1. ZrTi3S7O [Cm]: revPBE (remark: doubtful: it includes the strain energy of another functional's geometry) mixing enthalpy with respect to Cm ZrTi3O8 and Cm ZrTi3S8 24.98 meV atom⁻¹